Compound  Symmetry  System  Method  Remark  Fermi contact hyperfine parameter a of ¹¹⁵In [MHz]  ¹¹⁵In dipolar hyperfine coupling T (A∥ = A$_{iso}$ + 2T) [MHz]
bixbyite In$_{2}$O$_{3}$  -  complex of a vacant O site and a substitutional C impurity at the O site, charge +1, spin 1/2, about C1 symmetry, nucleus: In with 1 C at 2.11 Å and 4 O at 2.11 to 2.26 Å, 2.11 Å from the atom with the most spin  r2SCAN on HSE06 geometries  this charge is never the stable one; the isotropic part lacks core polarization  -307  4.74
InGaZnO$_{4}$  P2/m  Zn on the Ga site, Ga and Zn ordered in rows, charge 0, spin 1/2, about Cs symmetry, nucleus: In with 6 O at 2.15 to 2.25 Å, 3.15 Å from the atom with the most spin  DD-PBE0 on HSE06 geometries  the isotropic part lacks core polarization  -12.5  -0.40